DFT results

SiO<sub>2</sub> on (110) silicon, O vacancy (charge 0; 2.5 Å into the amorphous SiO2 from the interface; nearest its centre are Si at 1.3 Å, Si at 1.5 Å and O at 2.1 Å) in a stack / PBEsol on HSE06 geometries (remark: atoms' shifts narrowly missed their lab check; one small model of the interface) / change in initial-state Si 2p binding energy caused by the defect at one atom 1.3 Å from its centre: -0.32 eV / change in initial-state Si 2p binding energy caused by the defect at one atom 1.5 Å from its centre: -0.35 eV / change in initial-state O 1s binding energy caused by the defect at one atom 2.1 Å from its centre: 0.01 eV / change in initial-state O 1s binding energy caused by the defect at one atom 2.3 Å from its centre: 0.02 eV / defect-induced O 1s BE shift without final-state effects (mean of 2 atoms 2.5 Å from the defect center): -0.01 eV / change in initial-state O 1s binding energy caused by the defect at one atom 2.6 Å from its centre: -0.01 eV
a free-standing (112) film of 8 cation layers cut from tetragonal (P42/nmc) HfO2, indexed on a 3.6 × 3.6 × 5.2 Å cell, 2×1 cell, bare / r2SCAN+rVV10 (remark: not checked against measurements; it may have no barrier to the lower form; only metastable) / effective co-ordination number of cation layer 1, counting inwards from each face and averaging the two: 5.3 / effective co-ordination number of cation layer 2, counting inwards from each face and averaging the two: 6.1 / effective co-ordination number of cation layer 3, counting inwards from each face and averaging the two: 7.1 / effective co-ordination number of cation layer 4, counting inwards from each face and averaging the two: 6.6
a-InGaZnO<sub>4</sub> at a low density of 5.53 g/cm³, O atom (bonded to 1 In, 1 Ga and 2 Zn; 3.22 Å from the defect) at an O vacancy (charge +2; the missing O was bonded to 2 In and 1 Ga; nearest metals In at 2.4 Å, In at 2.5 Å, Ga at 2.9 Å, Ga at 3.0 Å and Zn at 3.1 Å) / HSE06 on r2SCAN geometries (remark: such values missed their lab check; a learned potential made the glass) / C_Q(¹⁷O): -2.33 MHz
clean TiN(100) surface, ordered monolayer of the thiol C10H5F17S (R-SH → RS* + ½ H2, R = 1H,1H,2H,2H-perfluorodecyl) / r2SCAN+rVV10 on rev-vdW-DF2 geometries (remark: not checked against measurements; a small difference, which magnifies errors) / reaction energy ΔE<sub>r</sub> per molecule inserted into the monolayer (from 2.80 to 3.20 molecules/nm², negative if downhill): -2.6 eV / reaction energy ΔE<sub>r</sub> per molecule inserted into the monolayer (from 3.20 to 3.74 molecules/nm², negative if downhill): -1.4 eV